DFT results

Within PET-OMat-S (machine-learned potential), RbCoSe₂ (space group I4̄m2) (remark: without LO-TO splitting) is found to have a highest Γ-point phonon frequency of 284 cm^-1. rutile SnO₂ (+1.6% uniaxial strain along [110], other dimensions held) was studied in rigid-ion Morse (force field), where its frequency of the lowest Γ-point optical mode (negative values denote imaginary frequencies) equals 169.4 cm^-1. Within r2SCAN, Ag₂B₂Se₃S (space group P1) is found to have a hole conductivity effective mass (directional harmonic mean) of 0.669 m₀, a highest Γ-point phonon frequency of the simulation cell of 746.9 cm^-1 and a mixing enthalpy with respect to C2/c AgBS₂ and C2/c AgBSe₂ of 2.118 meV per atom. Within MS2, Hf₂ZrRh (space group P4/mmm) is found to have a N(E) within ~0.2 eV of EF of 0.929 states/eV per atom and a mean Fermi velocity ⟨vF⟩ of 3.433 10⁵ m/s. AuSbS₂ (space group Pnma) was studied in r²SCAN+D3(BJ)-ATM, where its atomic volume equals 23.3 Å3/atom. Within r2SCAN, Mg5SSe4 (space group Immm) (at 6 GPa) is found to have an atomic volume of 18.4 Å3/atom. Measurements on unstrained CaS (Fm-3m) find a band gap of 4.41 eV. Within r2SCAN, CaS (space group P63/mmc) (+0.5% uniaxial strain along [11-20]) is found to have a computed energy band gap of 3.02 eV. Within r²SCAN+rVV10, BiBr3 (space group C2/m) (remark: without LO-TO splitting) is found to have a highest Γ-point phonon frequency of 167 cm^-1. RhAl₃S₆ (space group R3̄) (+1.6% uniaxial strain along [0001]) was studied in r2SCAN, where its strain energy per atom equals 1.581 meV per atom and its uniaxial stress σ (positive in tension) equals 1.833 GPa. CaLaS₂ (space group P4/mmm) was studied in HSE06, where its computed energy band gap equals 0.00 eV. AgAuCuVTe₄ (space group P222) was studied in HSE06, where its atomic volume equals 30.5 Å3/atom. CrW₂CN₂ (space group C2) (at 5 GPa) was studied in PBEsol, where its computed energy band gap equals 0.00 eV.